- CsFr2HF2 [C2/m, monoclinic]: r²SCAN+D3(BJ)-ATM mean electronic relative permittivity 2.601, long-wavelength refractive index (mean over directions) 1.613
- PtTl2IBr5 [I4mm, tetragonal]: PBEsol (remark: doubtful) mean electronic relative permittivity 6.152, long-wavelength refractive index (mean over directions) 2.480
- SnPbAg2S2Se2 [C2, monoclinic]: r2SCAN mean electronic relative permittivity 8.180, long-wavelength refractive index (mean over directions) 2.860
- Rb2ZrCl6 [R-3]: SG4 mean electronic relative permittivity 3.027, long-wavelength refractive index (mean over directions) 1.740, birefringence (extraordinary less ordinary index) 0.000
- AuRb4I3 [Cmmm, orthorhombic], under 4 GPa pressure: r2SCAN mean electronic relative permittivity 3.238, long-wavelength refractive index (mean over directions) 1.800
- AlMg2CuTe4 [I-42m, tetragonal]: r2SCAN mean electronic relative permittivity 6.484, long-wavelength refractive index (mean over directions) 2.546
- InAgRb2Cl6 [Fm-3m, cubic], lattice parameters set to Rb2AgGaCl6 values: LDA (remark: doubtful) mean electronic relative permittivity 3.956, long-wavelength refractive index (mean over directions) 1.989
- Sn2SSe3 [C2, monoclinic]: PBEsol (remark: doubtful) mean electronic relative permittivity 7.747, long-wavelength refractive index (mean over directions) 2.783
- InCd2PN4 [Pmn21, orthorhombic], lattice parameters set to Mg2InPN4 values: r2SCAN (remark: doubtful) mean electronic relative permittivity 5.526, long-wavelength refractive index (mean over directions) 2.351
- Bi3SbO8 [P-1, triclinic]: r2SCAN mean electronic relative permittivity 5.638, long-wavelength refractive index (mean over directions) 2.374
- Cd3BeS4 [I-42m, tetragonal], lattice parameters set to BeCd3Se4 values: PBEsol (remark: doubtful) mean electronic relative permittivity 6.314, long-wavelength refractive index (mean over directions) 2.513
- Sc3LuO6 [R3, rhombohedral]: PBEsol mean electronic relative permittivity 4.708, long-wavelength refractive index (mean over directions) 2.170, birefringence (extraordinary less ordinary index) -0.077